According to DD-RSH-CAM, the point defect Ta(Ga) in GaAl₃P₄ (P-43m) (atomically ordered alloy) has a nearest-neighbour Ta–P distance, charge state +2 of 2.40 Å, an off-center distance of the Ta dopant, charge state +2 of 0.02 Å, a nearest-neighbour Ta–P distance, charge state +1 of 2.42 Å, an off-center distance of the Ta dopant, charge state +1 of 0.01 Å, a nearest-neighbour Ta–P distance, charge state 0 of 2.45 Å and an off-center distance of the Ta dopant, charge state 0 of 0.01 Å.